Calculations on rhombohedral LiFeO₃ [R-3] with HSE12 yield a net magnetization of 0.00 μB per atom.
Calculations on NaLiCoS2 [Cm] with mBEEF yield a net magnetization of 0.00 μB per atom.
With vdW-DF, we obtain for tetragonal MnFeZn₂ [I4/mmm] (at 3 gigapascals) a net magnetization of 1.30 μB per atom.
With TPSS, we obtain for Nb3Cr3C2N4 [P3m1] a net magnetization of 0.54 μB per atom.
With DFT-PBEsol, we obtain for monoclinic Rb₄IrO₄ [C2/m] a net magnetization of 0.33 μB per atom.
With SOGGA, we obtain for monoclinic nickel pyrovanadate [C2/c] (remark: not the ground state) a net magnetization of 0.36 μB per atom.
With HSEsol, we obtain for Fe3Co6Ni2Pd4 [Cm] (Cm order with 67% unlike pairs) a net magnetization of 1.64 μB per atom.
Calculations on Cu3As2O8 [P-1] (-2.25% uniaxial strain along [100]) with r²SCAN+rVV10 (remark: not the ground state) yield a net magnetization of 0.23 μB per atom.
With DFT-PBEsol, we obtain for orthorhombic MnCu₂Pt₂Pd₄ [Imm2] a net magnetization of 0.48 μB per atom.
With hybrid DFT (HSE06), we obtain for tetragonal cerium fluorosulfide [P4/nmm] (-0.75% (001) biaxial strain) a net magnetization of 0.33 μB per atom.
Calculations on cubic NpCo₂ [Fd-3m] with DFT (LDA) yield a net magnetization of 0.58 μB per atom.
Calculations on orthorhombic Co₅Ge₃ [Cmmm] (+2.4% equibiaxial strain in (010), other strain components zero) with GAM yield a net magnetization of 0.28 μB per atom.